Simulation summary

Crystal, Space group, Case, Method, H adsorption energy (RPA) [eV]
ZnAl, "R-3m, no. 166", "(0001) face, sites: 1", "RPA, on RPBE's structures", 0.47
Pd3Ge4, "R-3m, no. 166", (11-20) face, "RPA, on RPBE's structures", -0.03
chalcopyrite magnesium silicon phosphide, -, "(110) face, sites: 1", the study of adsorption in the RPA (on RPBE's orbitals and r²SCAN's structures), 0.16
hexagonal Pd2Ge, -, "(11-21) face, sites: 1", "RPA, on RPBE's structures", -0.39